First-principles data

According to r2SCAN on HSE06 geometries, a P-vacancy complex (V<sub>Ge</sub>–P<sub>Ge</sub>) in germanium (Ge) (at the measured lattice, charge -2, spin 1/2, about Cs symmetry, nucleus: Ge with 4 Ge at 2.45 to 2.46 Å, 4.32 Å from the atom with the most spin, mean of 2 alike) (remark: probably depends on the cell's size; sensitive to the k-mesh; the isotropic part lacks core polarization) has an isotropic hyperfine coupling A<sub>iso</sub> of the ⁷³Ge nucleus of -4.61 MHz and a ⁷³Ge axial hyperfine parameter b (defined by A∥ = a + 2b) of -1.02 MHz.

At the HISS level, Al on Si's site near the interface of nitrided SiO2 on 4H-SiC(11-20) (2.1 Å into the 4H-SiC from interface 1) (remark: one site in one model; the same calculation in HSE06 missed its lab check) shows a position of the 0/-1 charge transition level relative to the valence-band maximum of 4H-SiC of 0.47 eV.

At the DD-r2SCAN level, a complex of Hf-site Ti and Hf-site Al (Ti<sub>Hf</sub>–Al<sub>Hf</sub>) in hafnium dioxide (HfO<sub>2</sub>) (Pca2<sub>1</sub>) (in its lowest form at each charge) (remark: the pair may not be bound; not checked against measurements) shows a relaxation volume in charge state -2 with the Fermi level at the valence band maximum of -0.4 Å³ and a defect relaxation volume in charge state -2 at E<sub>F</sub> = E<sub>CBM</sub> of -4.1 Å³.

According to RPBE//rev-vdW-DF2, the reaction Zr(N(CH3)2)3Cp(g) + 2/3 Si3H8(g) → ZrSi2(s) + 3 CH3NCH2(g) + 5/2 C2H4(g) + 5/3 H2(g) (remark: this method missed its lab check, putting depositions too far uphill) has an electronic energy of reaction of 2.58 eV, a free energy change of the reaction at 200 °C, 1 bar of each gas of -1.38 eV, a free energy change of the reaction at 300 °C, 1 bar of each gas of -2.15 eV and a free energy change of the reaction at 400 °C, 1 bar of each gas of -2.91 eV.

At the PBEsol level, the band of the skeletal bend at Si bonded to three F and Mo (mixed with the Mo-F stretch of F bonded to Mo and Si; the lower in wavenumber of 2 such; one mode per cell) at the reacting site before the step F* + SiF3* → SiF4 (earlier: SiF4 dissociates at its bond to F) on Mo(110) with no preadsorbed species (1.1 nm² cell) (remark: such values missed their lab check in r2SCAN+rVV10) shows a wave number (harmonic) of 300 cm⁻¹.

According to HSE06-D3(BJ)//r2SCAN+rVV10, the reaction OH* + H2O2 → OOH* + H2O (surface group's replacement) on hydroxylated (001) surface of anatase TiO<sub>2</sub>, bearing 4.7 terminal OH groups per square nanometre (1.28 nm² cell) (remark: not checked against measurements; a higher saddle may lie on the way) has an activation barrier from the adsorbed state of 0.91 eV, a transition state energy with respect to the isolated reactants of 0.08 eV, a reverse activation energy from the adsorbed products of 0.51 eV and an overall energy barrier including desorption (largest rise from any state to a later one) of 0.94 eV.

According to rev-vdW-DF2, a single Br-for-Si substitution 1.9 Å under the mixed Co–Si termination of CoSi<sub>2</sub>(110) (remark: this method missed its lab check on pure metals; metastable, as the impurity lies over 1 eV lower away from the site) has an E<sub>sub</sub> (Br from HBr(g) − ½H<sub>2</sub>(g), Si to Si(s)) of 3.25 eV and a segregation energy E<sub>seg</sub> with respect to the same type of site at a depth of 3.8 Å (negative if this site is favoured) of 0.13 eV.

At the r2SCAN+rVV10 level, a free-standing (100) slab of polar orthorhombic (Pca21) ZrO<sub>2</sub> with 6 cation layers (polar axis c, with 1 × (O replaced by NH) on each face per 26 Å² cell) (remark: not checked against measurements; the bare film is only metastable) shows a ΔE per O → NH substitution vs. the bare slab (NH<sub>3</sub> in, H<sub>2</sub>O out, negative if favorable) of 1.093 eV.

At the HSE06 on r2SCAN geometries level, an O atom (bonded to 1 Ga and 2 Zn; 2.73 Å from the defect) at an O vacancy (charge 0; the missing O was bonded to 2 Ga and 1 Zn; nearest metals Ga at 1.4 Å, Zn at 1.8 Å, Ga at 2.0 Å, Zn at 3.1 Å and Zn at 3.2 Å) in amorphous Ga-Zn-O with Ga:Zn = 1:1 (remark: such values missed their lab check; a learned potential made the glass) shows an oxygen-17 quadrupolar coupling C_Q of 5.55 MHz.

At the RPBE level, the (50-51) twin boundary in WC-type TaN (remark: not checked against measurements; a lower structure may exist) shows a grain boundary formation energy of 2.279 J/m².

According to r2SCAN, wurtzite AlN co-doped with Mg (8.33% of cation sites) and Ti (8.33% of cation sites) ((0001) film at +2% biaxial strain, one quasi-random Al40Mg4Ti4N48 cell, uniform polarization reversal through the layered hexagonal structure) (remark: not checked against measurements) has an energy barrier for polarization reversal of 191.5 meV per formula unit, a relative energy of the reversed state (initial state = 0, dopants not redistributed) of 5.4 meV per formula unit and a c-axis spontaneous polarization, half the polarization change on switching of 118.7 μC/cm².

According to LAK on r2SCAN geometries, an H on metal at an O vacancy holding two H (charge 0) in InGaZnO<sub>4</sub> (amorphous, quench rate = 3 K/ps) (remark: such values missed their lab check, which had only other elements; a learned potential made the glass; some sites include a lasting rearrangement of the glass) has a ²H C_Q magnitude (mean of 16 sites) of 0.064 MHz, a min abs(C_Q) for ²H over 16 sites of 0.042 MHz, an unsigned quadrupolar coupling C_Q of the ²H nucleus, greatest value among 16 sites of 0.089 MHz, a 1σ spread in the magnitude of C_Q(²H) across 16 sites of 0.013 MHz, a size of the quadrupole coupling C_Q of ²H, mean over the 3 sites where it's bonded to 1 In of 0.058 MHz and a mean abs(C_Q) of ²H over 3 sites coordinated by 1 In and 1 Zn of 0.062 MHz.

According to r2SCAN, F on O's site next to Hf on Y's site in cubic Y2O3 (Ia-3) (in its lowest form at each charge) (remark: the pair may not be bound; not checked against measurements) has a relaxation volume in charge state +2 with the Fermi level at the valence band maximum of -5.2 Å³, a defect relaxation volume in charge state +2 at E<sub>F</sub> = E<sub>CBM</sub> of 3.5 Å³, a minimum dE_f/dε over defect orientations for biaxial tensile strain in the (001) plane, q = +2, E<sub>F</sub> at the VBM of 38 meV/%, an upper bound over defect orientations of the formation energy change per unit tensile biaxial strain in the (001) plane, charge +2, Fermi level at VBM of 58 meV/%, a dE_f/dε for uniaxial stress ∥ [110] (ε > 0 in tension, q = +2, E<sub>F</sub> = E<sub>VBM</sub>, min. over orientations) of 10 meV/% and a formation energy change per unit tensile strain under [110] uniaxial stress, highest value over orientations, q = +2, E<sub>F</sub> at the valence band maximum of 24 meV/%.

At the DD-r2SCAN level, a complex of O-site F and Si-site C (F<sub>O</sub>–C<sub>Si</sub>) in α-quartz silicon(IV) oxide (P3<sub>2</sub>21) (net spin 1 μB at charge 0 and 0 μB at charge -1, in a metastable form at charge -1) (remark: it has rearranged away from the named sites; such values missed their lab check) shows a lattice relaxation energy in charge state 0, starting from the relaxed structure of charge state -1 of 2.07 eV, an electron–phonon coupling strength (Huang–Rhys factor) in charge state 0, from the geometry of charge state -1 of 39, an effective phonon energy at charge 0, 0/-1 configuration coordinate of 49 meV, a lattice relaxation energy in charge state -1, starting from the relaxed structure of charge state 0 of 2.04 eV, an electron–phonon coupling strength (Huang–Rhys factor) in charge state -1, from the geometry of charge state 0 of 34 and an effective phonon energy at charge -1, 0/-1 configuration coordinate of 54 meV.

According to HSE06 at r2SCAN's lattice, a complex of O-site N and Zr-site La (N<sub>O</sub>–La<sub>Zr</sub>) in hafnium zirconate (HfZrO<sub>4</sub>) (Pc) (polar orthorhombic phase, Hf and Zr in alternate (001) planes, charge +2, at a 3-fold site of O, C1 symmetry, local vibrational mode: the only one) (remark: its lab check passed, but had no case like this) has a wave number within the harmonic approximation of 998 cm⁻¹.

At the ωB97X-D3(BJ) level, the reactant complex of the gas-phase ligand exchange Ir(acac)3 + BH3 → IrH(acac)2 + BH2OC(CH3)(CHC(CH3)(O)) (singlet; acac: acetylacetonate) shows an entropy relative to the separated reactants at 298 K and 1 bar of -146.1 J/(mol K) and an overall charge on the first reactant's atoms by Hirshfeld (stockholder) partitioning of 0.38 e.

At the HISS level, a complex of interstitial O and H in an interstitial position (O<sub>i</sub>–H<sub>i</sub>) in c-indium sesquioxide (net spin 1 μB at charge 0 and 0 μB at charge -1) (remark: one charge is never the lowest (negative U); the host also self-traps holes; from an extrapolated curve; such barriers missed their lab check, and real ones can be far lower) shows a classical h⁺ capture barrier (CCD curve crossing, q<sub>initial</sub> = -1) of 0.13 eV.

At the HSE06 level, a complex of O-site F and O-site F (F<sub>O</sub>–F<sub>O</sub>) in bixbyite scandium(III) oxide (in its lowest form at each charge) (remark: not checked against measurements) shows an algebraically smallest eigenvalue of P<sub>ij</sub>, the elastic dipole tensor, in the 0 charge state (positive if the crystal expands) of 3.5 eV, a middle principal value of the elastic dipole tensor P<sub>ij</sub> at q = 0 (positive = expands the crystal) of 5.1 eV and a largest principal value of the elastic dipole tensor in charge state 0 (positive for lattice expansion) of 9.5 eV.

According to DD-PBE0 on HSE06 geometries, Ga-site Ru (Ru<sub>Ga</sub>) in gallium monophosphide (GaP) (charge -1, spin 1, about C3v symmetry, nucleus: Ga with 4 P at 2.37 to 2.38 Å, 3.84 Å from the atom with the most spin, mean of 3 alike) (remark: the ground state is unsure) has a ∫(ρ↑ − ρ↓) dV over the atom's Voronoi cell of 0.021 electrons.

According to HSE06, a complex of an O monovacancy and La-site Si (V<sub>O</sub>–Si<sub>La</sub>) in hexagonal lanthanum(III) oxide (charge 0, spin 1/2, on the O site with 4 La at a mean 2.39 Å, about Cs symmetry, nucleus: Si with 3 O at 1.71 to 1.74 Å, part of the defect, 3.96 Å from the atom with the most spin) (remark: this charge is never the stable one) has a ∫(ρ↑ − ρ↓) dV over the atom's Voronoi cell of 0.019 electrons, a site-projected net spin of s character (PAW sphere) of 0.005 electrons and an atomic p spin population ρ<sub>p</sub> (PAW sphere) of 0.004 electrons.

At the r2SCAN with semicore states level, a Ga atom (bonded to 4 O at 1.81 to 1.86 Å) (the 2nd highest in coupling of 3 such) in amorphous Ga-Zn-O with Ga:Zn = 5:1 (defect-free, quenched sample 8) (remark: such values missed their lab check; a learned potential made the glass) shows a C_Q(⁷¹Ga) of 10.8 MHz.

At the rev-vdW-DF2 level, cyclo[CH(O)CHCHCHCH](ads) + O(ads) → cyclo[CCHCH(O)CHCH](ads) + OH(ads) on Ir(100) (remark: this method missed its lab check; the barrier may be too low, as DFT didn't follow the whole path) shows an activation energy relative to the separately adsorbed reactants of 1.23 eV.

At the ωB97M-V/SMD//B3LYP-D4 level, Zr–O bond scission in Zr(OH)F<sub>2</sub>-OZr(OH)<sub>3</sub>, a molecular model of ZrO<sub>2</sub>, via acidic hydrolysis with H<sub>3</sub>O⁺ in water (3 further explicit waters, etchant at 1 mol/L, hydrolysis) (remark: this method missed its lab check; the metal has fewer neighbors than in many solids, so may react far more easily than its film; the metal may hold too few waters; ωB97M-V's barriers on metals are below measured ones; forms with a further bridge, which can be much lower, were left out) shows a largest free energy barrier at 25 °C measured from the reactants or any preceding minimum of 57.1 kJ/mol and a log10 of the reaction rate per bond in 1/s from the Eyring equation at 25 °C with 1 M etchant of 2.8.

At the r2SCAN on HSE06 geometries level, a complex of Si-site Mg and Si-site B (Mg<sub>Si</sub>–B<sub>Si</sub>) in 4H-carborundum (P6<sub>3</sub>mc) (4H polytype, charge +1, spin 1, on the quasi-cubic site of Si and the quasi-cubic site of Si, about C1 symmetry, nucleus: C with 4 Si at 1.88 to 1.90 Å, 2.93 Å from the atom with the most spin) (remark: in a test radical the isotropic part was over 25% off the all-electron value) shows an A<sub>iso</sub>(¹³C) of 8.02 MHz and an axial component b of the carbon-13 hyperfine tensor (A∥ = a + 2b) of 3.31 MHz.

According to HSE06, Ag in an interstitial position (Ag<sub>i</sub>) in gallium mononitride (GaN) (charge +2, spin 1/2, about Cs symmetry, nucleus: N with 4 Ga at 1.94 to 1.95 Å, 2.76 Å from the atom with the most spin) has a principal component of A(¹⁴N) with the smallest absolute value of 3.96 MHz, a ¹⁴N HFC principal value A<sub>ii</sub> (second largest in magnitude) of 4.00 MHz, a principal ¹⁴N hyperfine coupling constant of largest magnitude of 13.4 MHz and a core-polarization correction to the ¹⁴N Fermi-contact hyperfine coupling of -3.00 MHz.

According to r2SCAN on HSE06 geometries, Ru in an interstitial position (Ru<sub>i</sub>) in α-aluminium oxide (charge +3, spin 1/2, about C1 symmetry, nucleus: Al with 6 O at 1.85 to 1.92 Å and 1 Ru at 2.26 Å, part of the defect, 2.26 Å from the atom with the most spin) (remark: the isotropic part lacks core polarization) has a ²⁷Al isotropic hyperfine coupling constant of -9.35 MHz and a ²⁷Al dipolar hyperfine coupling b (A<sub>∥</sub> = a<sub>iso</sub> + 2b) of 0.75 MHz.

At the DD-PBE0 on HSE06 geometries level, Cl on O's site next to Fe on Ga's site in β-Ga2O3 (C2/m) (charge +1, spin 5/2, on the O site with 3 Ga at a mean 1.91 Å and the Ga site with 6 O at a mean 2.00 Å, about C1 symmetry, nucleus: O with 3 Ga at 1.88 to 2.04 Å and 1 Fe at 2.13 Å, 2.13 Å from the atom with the most spin) shows an a<sub>iso</sub>(¹⁷O) of -9.43 MHz, an axial component of the ¹⁷O hyperfine tensor, (A∥ − A<sub>iso</sub>)/2 of -2.48 MHz, a ¹⁷O C<sub>Q</sub> of -2.09 MHz and a ∫(ρ↑ − ρ↓) dV over the atom's Voronoi cell of 0.072 electrons.

At the HSE06 level, O-site Se (Se<sub>O</sub>) in zinc monoxide (ZnO) (in its lowest form at each charge) (remark: not checked against measurements) shows a ΔE^f (q = 0, hydrostatic, ΔV/V<sub>0</sub> = -1.5%) of 219 meV, a ΔE^f (q = 0, hydrostatic, ΔV/V<sub>0</sub> = +1.5%) of -213 meV, a change in defect formation energy at -2% biaxial strain in the (001) plane for charge state 0 of 288 meV, a change in defect formation energy at +2% biaxial strain in the (001) plane for charge state 0 of -298 meV, a ΔE<sub>form</sub> (-1% strain, uniaxial stress ∥ [100], q = 0, most stable orientation) of 40 meV and a ΔE<sub>form</sub> (+1% strain, uniaxial stress ∥ [100], q = 0, most stable orientation) of -42 meV.

According to HSE06, Ag on Si's site in β-Si3N4 (P63/m) (charge -2, spin 1/2, about Cs symmetry, nucleus: N with 3 Si at 1.72 to 1.75 Å, 4.58 Å from the atom with the most spin) has a principal component of A(¹⁴N) with the smallest absolute value of 4.10 MHz, a ¹⁴N HFC principal value A<sub>ii</sub> (second largest in magnitude) of 4.19 MHz, a principal ¹⁴N hyperfine coupling constant of largest magnitude of 8.90 MHz and a core-polarization correction to the ¹⁴N Fermi-contact hyperfine coupling of -1.43 MHz.

At the LAK ΔSCF on r2SCAN geometries level, an O atom (neighbours Ga at 1.90 Å (which has 5 O), Ga at 2.01 Å (5 O), In at 2.10 Å (6 O), In at 2.33 Å (6 O)) in amorphous In-Ga-O with In:Ga = 2:1 (defect-free, quenched sample 8) (remark: not checked against measurements; a learned potential made the glass) shows an oxygen 1s core-level binding energy minus its mean value in the film without defects of 0.38 eV.

According to LDA, monoclinic (P21/c) Hf0.5Zr0.5O2 with Si on 3.12% of the cation sites and Ce on 3.12% of the cation sites (stress-free, one quasi-random Hf15Zr15SiCeO64 cell) (remark: not checked against measurements) has an energy relative to the polar orthorhombic Pca2_1 phase of -27.2 meV per formula unit.

According to ωB97M-V/SMD//B3LYP-D4, the splitting of the Hf–N bond of HfF<sub>3</sub>-NH<sub>2</sub> (a molecular model of the oxidised surface of hafnium nitride) on reaction with HCl in water (3 further explicit waters, etchant at 1 mol/L, its parts already together, a path on which the metal first binds the new group) (remark: this method missed its lab check; the change with temperature is unreliable; the metal has fewer neighbors than in many solids, so may react far more easily than its film; the metal may hold too few waters; ωB97M-V's barriers on metals are below measured ones) has a largest free energy barrier at 80 °C measured from the reactants or any preceding minimum of 41.8 kJ/mol and a log10 of the Eyring rate constant per bond (s⁻¹) at 80 °C and 1 M preassociated etchant of 6.7.